PBEsol gives a (100)-oriented surface of MoRu2Ni (space group Imm2, no. 44) (4.1 Å slab) a calculated Eg of 0.00 eV.

PBEsol gives a (100)-oriented surface of Cu2GeSSe2 (space group Cmc2_1, no. 36) (5.8 Å slab) a calculated Eg of 0.65 eV.

GW (G0W0 from PBEsol) gives Be2ZnSe3 (space group Cc, no. 9) a calculated Eg of 3.55 eV.

HSE12s gives a (11-20)-oriented surface of CrNbCN (space group R3m, no. 160) (7.6 Å slab) a calculated Eg of 0.00 eV.

LDA predicts that the (010) surface of Mg3ZnO4 (space group Cm) (4.9 Å film) has a calculated Eg of 2.23 eV.

PBEsol predicts that the (100) surface of Ir2Pt (space group I4/mmm) (8.2 Å film) has a calculated Eg of 0.00 eV.

HSE06 gives La3Rh2CuIn3 (space group P-62m) a calculated Eg of 0.00 eV.

HSE06 predicts that a (100)-oriented surface of LaRuNAs (space group P4/nmm, no. 129) (4.0 Å slab) has a calculated Eg of 0.00 eV.

HISS+SOC gives a (100)-oriented surface of KGeNO (space group Pca2_1, no. 29) (8.6 Å slab) a calculated Eg of 4.30 eV.

HSE06 predicts that the (010) surface of CuSn2As3 (space group Cc) (6.2 Å film) has a calculated Eg of 0.00 eV.

HSE06 predicts that a (100)-oriented slab of CaVO3 (approximately 8 Å thick) (remark: doubtful) has a calculated Eg of 0.76 eV.

PBEsol predicts that V2Pt (space group I4/mmm, no. 139) has a calculated Eg of 0.00 eV.

HSE06 gives KCuH2 (space group C2/m) a calculated Eg of 2.26 eV.

HSE06 gives the (001) surface of Hf2TaNbGe2 (space group Immm) (7.3 Å film) a calculated Eg of 0.00 eV.

HSE06 gives a (010)-oriented slab of Al2BAs3 (ca. 11 Å thick, in the ordered crystal's own setting) a calculated Eg of 1.21 eV.

HISS gives Fe2Ge (space group I4/mmm, no. 139) a calculated Eg of 0.00 eV.